Relaxed structures from a DFT study of O on Sb's site at the Al core of the 30° Shockley partial in AlSb (F-43m)

They can include metastable forms and reference structures, such as a clean host or a free molecule. Learned potentials proposed many of the starting structures, and made any amorphous part.

The defect in the dipole's cell (Al288OSb287, charge -1), relaxed in r2SCAN:
576
Lattice="23.3494 -21.4254 1.0394 22.1577 21.4254 -0.9375 0 0 17.4789" pbc="T T T"
Sb 13.605 10.26 -0.38
Sb 28.798 10.209 -0.251
Al 16.15 11.141 -0.253
Al 31.296 11.139 -0.349
Sb 18.737 6.685 -0.202
Sb 26.327 6.658 -0.179
Al 28.848 7.53 -0.241
Al 21.27 7.561 -0.171
Sb 21.232 10.236 -0.189
Al 23.76 11.116 -0.19
Sb 16.168 13.822 -0.225
Sb 23.752 13.793 -0.153
Al 18.709 14.703 -0.157
Al 26.272 14.679 -0.189
Sb 23.903 3.101 -0.078
Al 18.815 4.012 -0.128
Al 26.426 3.983 -0.104
Sb 18.767 17.379 -0.069
Sb 26.293 17.357 -0.106
Al 21.307 18.278 -0.047
Sb 14.126 -0.485 0.142
Sb 21.539 -0.445 0.08
Sb 29.484 -0.354 0.139
Al 24.068 0.429 0.076
Al 16.586 0.459 0.059
Sb 26.803 -3.973 0.248
Al 21.666 -3.117 0.199
Al 32.198 0.641 0.227
Al 14.146 -3.168 0.3
Al 29.337 -3.03 0.312
Sb 31.905 -7.546 0.451
Al 11.685 -6.867 0.49
Sb 11.713 -4.235 0.502
Sb 9.135 -7.63 0.629
Al 34.388 -6.485 0.61
Sb 34.355 -3.734 0.6
Al 6.638 -3.155 0.763
Al 36.974 -2.992 0.913
Sb 6.686 -0.46 0.925
Al 4.232 0.479 1.035
Sb 44.854 -0.465 1.154
Al 42.343 0.438 1.213
Sb 36.809 -0.339 1.315
Sb 4.598 3.137 1.314
Al 7.169 4.009 1.393
Sb 7.232 6.689 1.5
Al 37.488 4.042 1.571
Sb 37.597 6.716 1.625
Al 9.785 7.549 1.712
Sb 12.443 3.074 1.832
Sb 35.044 3.057 1.752
Al 32.589 7.627 1.775
Sb 32.567 10.287 1.814
Al 12.334 11.19 1.776
Sb 30.118 6.635 1.931
Sb 14.912 6.687 1.88
Sb 17.427 10.25 1.944
Al 27.54 11.099 1.942
Sb 10.433 -0.668 1.993
Al 30.229 3.94 1.981
Al 14.973 4.008 1.963
Sb 22.537 6.668 2.022
Al 25.063 7.546 2.006
Al 17.451 7.572 1.969
Sb 25.018 10.221 1.991
Al 19.963 11.131 1.994
Sb 19.97 13.808 2.029
Sb 27.522 13.774 1.978
Al 22.5 14.694 2.043
Sb 20.093 3.115 2.079
Sb 27.702 3.084 2.075
Al 22.621 3.994 2.089
Sb 22.547 17.371 2.131
Al 25.072 18.275 2.107
Sb 25.401 -0.452 2.248
Al 27.954 0.406 2.199
Al 22.901 -17.395 2.344
Sb 17.754 -0.445 2.303
Al 33.983 0.342 2.326
Al 12.822 0.447 2.258
Al 20.269 0.446 2.258
Sb 20.384 -18.305 2.373
Sb 22.983 -14.716 2.432
Al 25.511 -13.821 2.45
Sb 22.949 -4.009 2.39
Al 17.887 -3.119 2.411
Al 25.476 -3.123 2.402
Al 17.947 -13.82 2.487
Sb 17.971 -11.143 2.522
Sb 25.549 -11.14 2.487
Al 20.487 -10.251 2.48
Al 28.082 -10.245 2.542
Sb 20.476 -7.574 2.468
Sb 28.091 -7.562 2.523
Al 15.423 -6.703 2.546
Al 22.998 -6.684 2.458
Sb 15.383 -4.027 2.5
Sb 30.586 -3.98 2.539
Al 30.63 -6.661 2.616
Al 10.397 -3.284 2.614
Sb 33.161 -11.179 2.707
Al 12.936 -10.286 2.66
Sb 12.923 -7.622 2.702
Sb 35.696 -7.535 2.766
Al 7.873 -6.761 2.83
Al 33.01 -2.826 2.812
Sb 7.883 -4.095 2.897
Al 38.244 -6.673 2.983
Al 8.152 0.455 2.997
Sb 38.285 -3.996 3.056
O 32.778 -1.067 3.078
Al 40.843 -3.131 3.154
Sb 3.055 -0.466 3.228
Sb 40.994 -0.45 3.337
Al 0.554 0.451 3.284
Al 38.457 0.432 3.355
Sb 8.497 3.081 3.563
Sb 38.771 3.111 3.694
Al 36.349 7.59 3.825
Al 11.078 3.911 3.949
Al 33.847 4.125 3.868
Sb 11.073 6.615 3.927
Sb 33.819 6.775 3.946
Al 13.608 7.56 4.041
Sb 13.605 10.257 3.986
Al 31.31 11.134 4.022
Sb 31.507 2.819 4.064
Al 28.858 7.536 4.11
Sb 28.805 10.216 4.115
Al 16.145 11.149 4.116
Sb 16.157 13.834 4.14
Sb 16.265 3.115 4.189
Al 18.805 4.001 4.245
Al 26.42 3.976 4.239
Sb 18.729 6.677 4.169
Sb 26.336 6.655 4.184
Al 21.263 7.557 4.199
Sb 21.231 10.234 4.18
Al 23.76 11.119 4.18
Sb 23.762 13.798 4.215
Al 18.699 14.71 4.212
Al 26.286 14.687 4.179
Al 31.868 -0.045 4.302
Sb 23.9 3.101 4.281
Sb 18.747 17.388 4.3
Sb 26.334 17.37 4.26
Al 21.284 18.281 4.324
Sb 21.577 -0.452 4.43
Sb 29.202 -0.51 4.413
Al 24.095 0.43 4.407
Sb 24.148 -18.296 4.524
Al 26.686 -17.392 4.545
Al 16.423 0.451 4.454
Al 19.115 -17.405 4.565
Sb 26.77 -14.715 4.638
Al 21.714 -13.829 4.623
Sb 19.16 -4.017 4.592
Sb 26.717 -4.043 4.621
Al 21.674 -3.125 4.564
Sb 13.889 -0.467 4.567
Sb 19.197 -14.724 4.653
Al 29.31 -13.829 4.714
Sb 21.742 -11.151 4.662
Sb 29.352 -11.147 4.74
Al 16.711 -10.263 4.717
Al 24.266 -10.263 4.668
Sb 16.698 -7.589 4.714
Sb 24.256 -7.589 4.653
Al 19.21 -6.692 4.654
Al 26.785 -6.71 4.693
Al 29.239 -3.164 4.681
Al 14.102 -3.139 4.675
Sb 14.206 -11.174 4.809
Sb 31.91 -7.569 4.825
Al 31.893 -10.259 4.869
Al 11.625 -6.697 4.869
Al 34.441 -6.627 4.934
Sb 11.591 -3.997 4.888
Sb 34.471 -3.937 4.866
Sb 9.129 -7.621 5.002
Al 34.832 0.723 4.963
Al 6.702 -3.16 5.129
Al 37.029 -3.065 5.245
Sb 6.961 -0.476 5.237
Al 4.426 0.449 5.366
Sb 44.746 -0.458 5.528
Sb 37.214 -0.401 5.561
Al 42.225 0.447 5.575
Sb 4.628 3.122 5.673
Al 7.187 3.998 5.744
Al 37.559 4.056 5.897
Sb 7.242 6.681 5.857
Sb 35.068 3.194 6.022
Sb 37.605 6.724 5.993
Al 9.79 7.545 6.076
Sb 12.404 3.049 6.226
Al 30.224 3.86 6.225
Al 32.587 7.59 6.162
Sb 32.566 10.257 6.19
Al 12.341 11.172 6.154
Al 14.953 3.983 6.343
Sb 30.123 6.574 6.252
Sb 14.899 6.668 6.255
Al 17.442 7.561 6.338
Sb 17.422 10.242 6.308
Al 27.538 11.093 6.308
Sb 20.099 3.113 6.445
Sb 27.684 3.069 6.42
Sb 22.539 6.665 6.388
Al 25.065 7.54 6.366
Sb 25.016 10.216 6.359
Al 19.959 11.126 6.361
Sb 19.97 13.805 6.39
Sb 27.515 13.768 6.353
Al 22.5 14.695 6.405
Al 22.625 3.991 6.455
Sb 22.551 17.374 6.485
Al 25.076 18.281 6.459
Sb 17.78 -0.452 6.605
Sb 25.346 -0.471 6.613
Al 20.289 0.443 6.589
Al 27.877 0.399 6.565
Sb 20.352 -18.303 6.739
Al 22.88 -17.4 6.715
Sb 33.027 -0.468 6.668
Sb 22.969 -14.722 6.801
Al 25.497 -13.825 6.821
Sb 20.466 -7.58 6.844
Al 22.988 -6.695 6.833
Sb 15.384 -4.039 6.84
Sb 22.927 -4.02 6.769
Al 17.887 -3.126 6.765
Al 25.45 -3.141 6.783
Al 12.675 0.43 6.812
Al 17.954 -13.817 6.852
Sb 17.968 -11.143 6.896
Sb 25.537 -11.149 6.857
Al 20.484 -10.255 6.853
Al 28.072 -10.264 6.916
Sb 28.076 -7.587 6.892
Al 15.425 -6.715 6.9
Sb 30.597 -4.016 6.892
Al 12.93 -10.305 6.992
Sb 12.923 -7.639 6.995
Al 30.612 -6.689 6.986
Al 33.15 -3.104 7.004
Sb 33.164 -11.186 7.077
Sb 35.705 -7.56 7.153
Al 7.866 -6.771 7.21
Al 10.372 -3.28 7.191
Sb 7.86 -4.109 7.305
Al 38.244 -6.673 7.361
Sb 38.282 -3.986 7.452
Al 40.839 -3.123 7.536
Sb 3.088 -0.456 7.513
Al 0.579 0.453 7.584
Al 7.996 0.482 7.553
Sb 10.37 -0.661 7.809
Sb 40.947 -0.44 7.76
Al 38.412 0.488 7.842
Sb 8.458 3.111 7.955
Sb 38.743 3.149 8.088
Al 36.354 7.602 8.199
Al 11.054 3.926 8.332
Al 33.865 4.01 8.273
Sb 11.063 6.625 8.303
Sb 33.853 6.693 8.314
Al 28.859 7.493 8.449
Al 13.604 7.557 8.416
Sb 13.607 10.25 8.365
Al 31.299 11.121 8.384
Sb 31.39 3.097 8.503
Sb 26.331 6.644 8.547
Sb 18.736 6.684 8.538
Sb 21.228 10.236 8.55
Sb 28.804 10.18 8.467
Al 16.149 11.141 8.483
Al 23.757 11.115 8.548
Sb 16.169 13.824 8.505
Al 26.267 14.682 8.547
Sb 16.287 3.118 8.559
Sb 23.9 3.094 8.649
Al 18.817 4.01 8.612
Al 26.424 3.968 8.607
Al 21.27 7.56 8.567
Sb 23.747 13.794 8.586
Al 18.71 14.705 8.578
Sb 26.287 17.36 8.633
Al 31.581 0.441 8.695
Sb 18.769 17.383 8.661
Al 21.308 18.282 8.689
Sb 21.532 -0.453 8.809
Sb 29.088 -0.479 8.798
Al 24.058 0.423 8.785
Al 16.592 0.459 8.802
Sb 24.154 -18.297 8.88
Al 19.109 -17.403 8.943
Al 26.693 -17.397 8.9
Al 21.655 -3.125 8.94
Sb 14.13 -0.487 8.884
Sb 19.194 -14.723 9.026
Sb 26.772 -14.721 8.998
Al 21.713 -13.83 8.995
Sb 21.744 -11.152 9.033
Al 24.268 -10.262 9.039
Sb 24.26 -7.586 9.023
Al 19.196 -6.69 9.027
Sb 19.139 -4.013 8.966
Sb 26.743 -4.028 8.984
Al 14.146 -3.171 9.04
Al 29.277 -3.142 9.034
Al 29.315 -13.844 9.078
Sb 29.352 -11.161 9.11
Al 16.702 -10.26 9.089
Sb 16.68 -7.585 9.088
Al 26.789 -6.702 9.06
Sb 14.186 -11.148 9.18
Al 31.892 -10.268 9.24
Sb 31.907 -7.579 9.196
Al 11.685 -6.873 9.229
Sb 11.714 -4.24 9.242
Al 34.442 -6.643 9.318
Sb 34.47 -3.953 9.252
Sb 9.136 -7.644 9.366
Al 6.633 -3.153 9.503
Al 37.022 -3.065 9.656
Sb 6.679 -0.459 9.663
Al 4.221 0.479 9.771
Sb 44.845 -0.459 9.873
Al 42.334 0.447 9.915
Sb 37.168 -0.4 10.058
Sb 4.594 3.136 10.053
Al 7.165 4.006 10.135
Sb 7.23 6.685 10.242
Al 37.561 4.075 10.321
Sb 37.612 6.739 10.371
Sb 35.059 3.25 10.499
Al 9.783 7.545 10.455
Al 32.598 7.6 10.508
Sb 32.572 10.266 10.546
Al 12.34 11.168 10.533
Sb 12.444 3.075 10.573
Sb 14.91 6.691 10.629
Sb 10.432 -0.668 10.734
Al 14.975 4.011 10.707
Al 30.175 3.99 10.714
Sb 30.105 6.666 10.655
Al 25.07 7.537 10.738
Al 17.451 7.574 10.709
Sb 25.02 10.214 10.724
Sb 17.423 10.253 10.684
Al 19.96 11.133 10.734
Al 27.543 11.089 10.661
Sb 27.522 13.768 10.707
Sb 20.101 3.113 10.819
Sb 27.67 3.094 10.814
Al 22.631 3.987 10.829
Sb 22.543 6.662 10.758
Sb 19.964 13.811 10.77
Al 22.495 14.697 10.782
Al 25.066 18.276 10.847
Sb 32.738 -0.464 10.931
Sb 22.539 17.375 10.872
Sb 25.323 -0.464 10.996
Sb 17.768 -0.444 11.045
Al 12.822 0.447 10.998
Al 20.29 0.445 11.006
Al 27.834 0.424 10.979
Sb 20.372 -18.3 11.103
Al 22.894 -17.399 11.079
Sb 22.938 -4.016 11.133
Sb 22.978 -14.722 11.169
Al 17.963 -13.81 11.228
Al 25.506 -13.83 11.189
Sb 25.539 -11.152 11.226
Al 20.489 -10.25 11.221
Sb 20.471 -7.576 11.209
Al 22.992 -6.689 11.2
Sb 15.385 -4.029 11.24
Al 17.889 -3.12 11.153
Al 25.464 -3.135 11.15
Sb 17.973 -11.137 11.263
Al 28.071 -10.266 11.282
Sb 28.069 -7.589 11.261
Al 15.424 -6.706 11.286
Sb 30.566 -4.021 11.265
Al 33.09 -3.082 11.346
Al 12.937 -10.294 11.398
Sb 12.924 -7.628 11.44
Al 30.603 -6.695 11.353
Al 10.396 -3.285 11.352
Al 35.058 0.724 11.354
Sb 33.16 -11.186 11.453
Sb 35.71 -7.566 11.535
Al 7.872 -6.763 11.563
Sb 7.881 -4.096 11.633
Al 38.258 -6.698 11.73
Al 8.148 0.455 11.735
Sb 38.313 -4.022 11.816
Al 40.871 -3.143 11.903
Sb 3.042 -0.463 11.964
Al 0.538 0.452 12.021
Sb 41.135 -0.474 12.106
Al 38.642 0.406 12.19
Sb 8.497 3.08 12.303
Sb 38.788 3.105 12.457
Al 36.37 7.609 12.582
Al 11.077 3.911 12.689
Al 33.883 4.176 12.713
Sb 11.072 6.616 12.67
Sb 33.834 6.818 12.706
Al 13.605 7.568 12.793
Al 28.846 7.563 12.847
Sb 28.802 10.236 12.846
Sb 13.598 10.269 12.755
Al 31.314 11.136 12.751
Sb 16.27 3.116 12.929
Sb 31.441 3.112 12.889
Sb 18.733 6.677 12.907
Sb 26.336 6.658 12.927
Al 21.269 7.556 12.936
Sb 21.234 10.233 12.917
Al 16.145 11.144 12.862
Al 23.763 11.116 12.915
Sb 16.155 13.826 12.897
Al 26.288 14.682 12.913
Sb 23.904 3.102 13.031
Al 18.811 4.001 12.985
Al 26.421 3.98 13.005
Sb 23.762 13.796 12.951
Al 18.698 14.704 12.962
Sb 26.333 17.366 12.996
Sb 18.745 17.38 13.062
Al 21.283 18.279 13.074
Sb 29.062 -0.456 13.214
Sb 21.594 -0.447 13.193
Al 24.118 0.435 13.202
Al 31.56 0.426 13.154
Al 16.43 0.452 13.194
Sb 24.141 -18.295 13.262
Al 19.128 -17.403 13.313
Al 26.681 -17.392 13.285
Sb 19.167 -4.011 13.335
Al 21.683 -3.12 13.313
Sb 13.894 -0.465 13.305
Sb 19.207 -14.721 13.396
Sb 26.768 -14.714 13.379
Al 21.722 -13.825 13.365
Sb 21.748 -11.145 13.403
Al 24.272 -10.254 13.408
Sb 24.262 -7.578 13.394
Al 19.217 -6.685 13.397
Al 26.791 -6.692 13.431
Sb 26.745 -4.019 13.359
Al 14.103 -3.137 13.413
Al 29.275 -3.118 13.418
Al 29.309 -13.827 13.455
Sb 29.353 -11.144 13.482
Al 16.722 -10.252 13.461
Sb 16.704 -7.58 13.456
Sb 14.218 -11.158 13.552
Al 31.893 -10.249 13.61
Sb 31.912 -7.556 13.564
Al 11.627 -6.694 13.605
Sb 11.592 -3.994 13.624
Sb 34.466 -3.897 13.6
Sb 9.131 -7.619 13.733
Al 34.441 -6.598 13.678
Al 6.7 -3.161 13.865
Al 37.052 -3.096 14.003
Sb 6.954 -0.475 13.974
Al 35.133 0.725 13.965
Al 4.418 0.451 14.104
Sb 44.774 -0.462 14.294
Sb 37.445 -0.475 14.408
Al 42.263 0.445 14.375
Sb 4.626 3.124 14.412
Al 7.186 4.002 14.483
Sb 7.243 6.686 14.598
Al 37.6 4.074 14.674
Sb 37.633 6.742 14.745
Al 9.791 7.554 14.816
Sb 35.112 3.255 14.856
Al 32.59 7.639 14.917
Sb 32.569 10.297 14.931
Al 12.324 11.224 14.913
Sb 12.404 3.049 14.964
Sb 14.902 6.667 14.997
Sb 30.102 6.694 15.026
Al 14.954 3.983 15.081
Al 30.183 4.022 15.056
Sb 22.542 6.668 15.129
Al 25.067 7.545 15.112
Al 17.445 7.561 15.078
Sb 17.425 10.241 15.052
Sb 25.018 10.22 15.098
Al 19.963 11.123 15.101
Al 27.539 11.096 15.052
Sb 19.973 13.801 15.135
Sb 27.516 13.77 15.091
Al 22.504 14.692 15.146
Sb 20.102 3.116 15.188
Sb 27.691 3.098 15.197
Al 22.63 3.994 15.204
Sb 22.555 17.37 15.23
Al 25.08 18.277 15.2
Sb 17.784 -0.449 15.347
Sb 33.024 -0.324 15.297
Al 20.292 0.447 15.34
Sb 25.412 -0.438 15.421
Sb 20.36 -18.301 15.492
Al 22.885 -17.396 15.46
Sb 22.976 -14.717 15.545
Sb 22.957 -4.001 15.512
Al 17.891 -3.122 15.506
Al 25.485 -3.112 15.533
Al 12.674 0.43 15.548
Al 27.967 0.435 15.471
Al 17.976 -13.8 15.598
Al 25.503 -13.815 15.563
Sb 17.983 -11.127 15.638
Sb 25.545 -11.136 15.597
Al 20.498 -10.24 15.595
Sb 20.482 -7.565 15.586
Sb 28.088 -7.562 15.629
Al 15.431 -6.705 15.64
Al 23.005 -6.676 15.576
Sb 15.388 -4.031 15.58
Sb 30.608 -3.964 15.633
Al 12.939 -10.284 15.733
Al 28.079 -10.243 15.655
Sb 12.928 -7.622 15.733
Al 30.62 -6.646 15.718
Al 33.13 -2.973 15.712
Sb 33.162 -11.173 15.819
Sb 35.67 -7.488 15.936
Al 7.867 -6.77 15.945
Al 10.372 -3.279 15.928
Sb 7.861 -4.108 16.041
Al 38.236 -6.677 16.118
Sb 38.261 -4.004 16.228
Al 40.823 -3.126 16.295
Sb 3.099 -0.46 16.261
Al 0.594 0.452 16.346
Al 7.995 0.482 16.29
Sb 10.369 -0.661 16.545
Sb 40.967 -0.448 16.558
Al 38.413 0.44 16.736
Sb 8.458 3.111 16.692
Sb 38.756 3.121 16.858
Al 36.376 7.642 16.944
Sb 11.063 6.627 17.039
Al 11.054 3.927 17.07
Al 33.917 4.119 17.11
Sb 33.872 6.779 17.063
Sb 31.448 3.181 17.222
Al 13.603 7.564 17.151
Sb 16.287 3.116 17.296
Sb 24.16 -18.295 17.624
Al 26.697 -17.391 17.641
Al 19.111 -17.408 17.699
Sb 26.777 -14.713 17.739
Al 21.718 -13.822 17.739
Sb 19.148 -4.004 17.704
Sb 19.201 -14.724 17.772
Al 29.319 -13.831 17.817
Sb 21.757 -11.14 17.774
Sb 29.358 -11.144 17.848
Al 16.716 -10.241 17.83
Al 24.282 -10.24 17.78
Sb 16.69 -7.569 17.828
Sb 24.289 -7.559 17.764
Al 19.205 -6.679 17.767
Al 26.821 -6.655 17.801
Sb 14.201 -11.116 17.92
Al 31.896 -10.243 17.978
